compound & space group & case & method & remark & result & expt. \\
\hline
TiIrPd2Si4 & Pm, monoclinic & - & LDA & - & DOS within ~0.2 eV of EF 0.288 states/eV per atom & - \\
PbAg4Sb2 & R-3m, rhombohedral & in the unit cell of NaAg4Sb2 & vdW-DF-C09 & - & DOS within ~0.2 eV of EF 0.230 states/eV per atom & - \\
CoCd2TeO6 & Fm-3m, cubic & - & PBE & - & DOS within ~0.2 eV of EF 0.615 states/eV per atom; spin polarization near EF -92.34 %; max. atomic spin moment ms 2.518 μ_B & - \\
beta-zirconium & Im-3m, cubic & under 1 GPa pressure & rSCAN & - & DOS within ~0.2 eV of EF 1.717 states/eV per atom; ⟨vF⟩ 4.185 10⁵ m/s & - \\
Mn2FeNbO6 & R3, rhombohedral & - & r2SCAN+rVV10 & not the ground state & DOS within ~0.2 eV of EF 0.341 states/eV per atom; spin polarization near EF -36.54 %; max. atomic spin moment ms 4.234 μ_B & - \\
Sr2Hg4CdIn & R-3m & - & PBEsol & - & DOS within ~0.2 eV of EF 0.431 states/eV per atom & - \\
Co2Cu3Al5 & P4/mmm, tetragonal & in the unit cell of Pt2Cu3Al5 & PBE & doubtful: the k-mesh, or the interpolation on it, may be too coarse & DOS within ~0.2 eV of EF 0.357 states/eV per atom; spin polarization near EF 15.48 % & - \\
CuIn2 & P-3m1, trigonal & - & PBE+SOC & - & DOS within ~0.2 eV of EF 0.329 states/eV per atom; ⟨vF⟩ 11.10 10⁵ m/s & - \\
gamma-titanium aluminide & P4/mmm, tetragonal & - & LDA & - & DOS within ~0.2 eV of EF 0.869 states/eV per atom; ⟨vF⟩ 3.837 10⁵ m/s & - \\
CoAg3 & R-3m, rhombohedral & - & PBE & - & DOS within ~0.2 eV of EF 0.752 states/eV per atom; ⟨vF⟩ 4.169 10⁵ m/s; spin polarization near EF -62.86 %; max. atomic spin moment ms 1.918 μ_B & - \\
Li3Au & Fm-3m & - & LDA & - & DOS within ~0.2 eV of EF 0.326 states/eV per atom; ⟨vF⟩ 7.234 10⁵ m/s & - \\
TaW & Cmmm, orthorhombic & [010] axis strained by -4.5%, remaining dimensions unchanged & PBEsol & - & DOS within ~0.2 eV of EF 0.652 states/eV per atom; ⟨vF⟩ 7.155 10⁵ m/s; E(ε) − E(0) 42.53 meV/atom; σ (uniaxial, tension positive) -19.53 GPa & - \\
V2GaN & P63/mmc & -1% uniaxial strain along [0001] & AM05 & - & DOS within ~0.2 eV of EF 0.759 states/eV per atom & - \\
B2NAs & P-6m2, hexagonal & in the unit cell of B2NP & LDA & - & DOS within ~0.2 eV of EF 0.003 states/eV per atom & - \\
Cu3Sn & P63/mmc & - & PBEsol & - & DOS within ~0.2 eV of EF 0.271 states/eV per atom & - \\
Cd3In & I4/mmm, tetragonal & under 8 GPa pressure & RPBE & - & DOS within ~0.2 eV of EF 0.316 states/eV per atom; ⟨vF⟩ 14.54 10⁵ m/s & - \\
Ti3Pb & P63/mmc, hexagonal & - & optB88-vdW & - & DOS within ~0.2 eV of EF 1.200 states/eV per atom & - \\
Pt5NiGe3Si & Amm2, orthorhombic & -2% [100] uniaxial strain & PBEsol & - & DOS within ~0.2 eV of EF 0.421 states/eV per atom; E(ε) − E(0) 4.079 meV/atom; σ (uniaxial, tension positive) -4.281 GPa & - \\
face-centered cubic gold & - & - & PBEsol & - & DOS within ~0.2 eV of EF 0.283 states/eV per atom; ⟨vF⟩ 13.39 10⁵ m/s; m.p. 1078 K & melting point = 1063 °C (bulk) \\
rock-salt NbC & Fm-3m & - & r2SCAN & - & DOS within ~0.2 eV of EF 0.345 states/eV per atom; ⟨vF⟩ 8.596 10⁵ m/s & - \\
BaSnN3 & Pm-3m, cubic & under 3 GPa pressure & r2SCAN & - & DOS within ~0.2 eV of EF 1.081 states/eV per atom & - \\
FeZnPBr & Pm & +1.6% biaxial strain in the (100) plane & PBEsol & - & DOS within ~0.2 eV of EF 0.721 states/eV per atom; max. atomic spin moment ms 2.814 μ_B & - \\
ScAg2In & Fm-3m & - & PBEsol & - & DOS within ~0.2 eV of EF 0.384 states/eV per atom; ⟨vF⟩ 6.240 10⁵ m/s; polarization-averaged intraband plasma energy 4.670 eV; direction-averaged ρλ 14.56 10⁻¹⁶ Ω m² & - \\
Cd5S2Se2Te & R-3m, rhombohedral & - & PW91 & - & DOS within ~0.2 eV of EF 0.141 states/eV per atom & - \\